Calculated properties

Within r2SCAN meta-GGA, F$_{\mathrm{O}}$ in tetragonal hafnium oxide (remark: this charge state isn't settled) is found to have a distance from the F atom to its nearest neighbour, Hf (charge -3) of 2.16 Å and a displacement of the F atom from the lattice site (charge -3) of 1.62 Å.